Computed values

compound & system & theory & remark & estimated outward translational energy of the desorbed O atom after a recoil of 9.171 eV [eV] & estimated outward translational energy of the desorbed O atom after a recoil of 10.36 eV [eV] \\
\hline
fluorinated rutile SnO2(110), with 4.7 terminal F and 4.7 bridging F per nm² & recoil ejection of O from the surface, kick along the outward normal to the O atom, which has 3 O-Sn bonds to the surface and lies 2.02 Å below the highest atom, 1.29 nm² cell at 0 K & r2SCAN molecular dynamics & not checked against measurements & 0.71 & 2.26 \\